Calculated properties

RS-DDH predicts that a neutral missing zinc atom in ordered Mg$_{0.5}$Zn$_{0.5}$S in P$\bar{4}$m2, No. 115 (under +1.5% of biaxial strain in the (001) plane, 32-atom cell) has a theoretical electronic gap between occupied and empty levels of 0.000 eV, a net spin magnetic moment per cell of 1.999 μ_B and a maximum local spin moment of 0.254 μ_B.
vdW-DF2 gives Ta3Nb3AsP5 in P1 a theoretical electronic gap between occupied and empty levels of 0.000 eV.
DD-r2SCANH gives palladium incorporated on the copper sublattice in CaCu$_2$S$_4$Si in I$\bar{4}$2m, No. 121 (1 in 8) a theoretical electronic gap between occupied and empty levels of 1.472 eV, a net spin magnetic moment per cell of 1 μ_B and a maximum local spin moment of 0.570 μ_B.
r2SCAN predicts that a neutral missing tellurium atom (site 5 of 6) in CdHg$_5$Te$_6$ in P3m1, No. 156 (36-atom cell) has a theoretical electronic gap between occupied and empty levels of 0.000 eV.